DFT results

| crystal | symmetry | case | theory | result |
|---|---|---|---|---|
| stannite Cu2ZnGeS4 | I-42m | Sn substituting for Cu, 1 in 10 | DFT (r2SCAN) | cell length a 5.328 angstrom; c 10.87 angstrom; average of the 4 shortest interatomic distances from the doping site 2.720 angstrom; relative change in volume per atom 4.197 % |
| IrFe2 | C2/m, No. 12 | - | DFT (r2SCAN) | cell volume per atom 12.9 Å^3/atom |